Fe2Ni in Fd-3m by PBEsol+SOC → magnetic moment per atom 1.58 Bohr magnetons per atom
Ca4MgTe5 in No. 71 by PBEsol → ε(0) 20.0